DFT results

[HSE06@PBE] W₃S₅Se (space group No. 8), ε_biax = +1% in the (001) plane: computed Eg (direct) = 1.476 eV